Calculated properties

compound & symmetry & method & V/N [Å³/atom] \\
\hline
tetragonal Hf$_4$PdCu & P4/mmm & r²SCAN & 18.9 \\